r²SCAN predicts that Si(i) in MgAl2O4 spinel (Fd-3m) (remark: the guest may have taken a host atom's site) has a Bader charge of the Si atom in charge state +4 of 3.32 e.